Calculated properties

HfW3S4O4 [Cmmm] by DFT (PBE) → lattice constant a 6.986 Å, lattice constant b 8.566 Å, lattice constant c 6.108 Å, density 8.379 g/cm³, mean distance to the nearest neighbour 2.169 Å, shortest distance from S to its first shell of neighbours 2.390 Å
rock-salt lithium chloride [Fm-3m], (001)-plane biaxial strain: -1% by DFT-LDA → mean electron mass 0.47 m_e
Mn2CoO3 [Immm], (001)-plane biaxial strain: -1.6% by DFT (PBEsol) → net moment 1.86 μB/atom
Pb6SnSe7 [I4/mmm], -2% uniaxial deformation along [001] by DFT-LDA (remark: doubtful: the gap is so narrow that the bands may be crossed or inverted) → computed smallest direct gap 0.061 eV